Simulation summary

## tin silicide (Sn₃Si₂) (space group Cm, no. 8)
PBEsol results
average volume per atom: 28.4 Å3/atom